| Formula | Symmetry | System | Functional | Result |
|---|---|---|---|---|
| TiVC2 | P4/mmm, tetragonal | - | LDA | density of states within about 0.2 eV of the Fermi level 0.409 states/eV per atom; mean Fermi velocity 4.471 10⁵ m/s |
| NbWS4 | C2/m, monoclinic | freestanding sheet, 1L nanosheet | PBE+D3(BJ) | density of states within about 0.2 eV of the Fermi level 0.458 states/eV per atom |